When an O vacancy near the interface of amorphous Al2O3 on amorphous InGa3Zn2O8 (5.2 Å into the amorphous Al2O3 from interface 1) is calculated with r²SCAN (remark: one site in one model; one charge is only metastable; a lower structure may be missing; the same calculation in HSE06 missed its lab check), the transition level above valence band of amorphous InGa3Zn2O8 (+2/+1) is 2.71 eV and the transition level above valence band of amorphous InGa3Zn2O8 (+2/0) is 2.76 eV. When O-deficient site (V_O) with added N close to the a-HfO₂/a-InGa₃Zn₂O₈ interface (2.0 Å into the a-HfO₂ from interface 1) is calculated with HSE06 (remark: one site in one model; includes a wider rearrangement of the stack; this method missed its lab check), the transition level above valence band of amorphous InGa3Zn2O8 (+4/-1) is 2.79 eV.